[r2SCAN+rVV10] clean Ge(001)-(2×1) apart from the reaction site, reaction GeH3* → GeH2* + H* (decomposition of an adsorbed fragment; the group's H moves to a surface Ge atom that is three or more bonds from its site, and its Ge atom bonds to a surface Ge atom that is two bonds from its site) at the two atoms of one dimer (Ge-GeH3 and Sn-H), 2.56 nm² cell (remark: the saddle covers only part of the step): transition-state interatomic distance of the H–Ge bond made in the reaction = 1.62 Å, TS distance between the two Ge atoms that become bonded = 4.26 Å, d(Ge–H) at the TS (bond cleaved) = 2.48 Å, lower-bound estimate of the transition structure's imaginary frequency = 225 cm^-1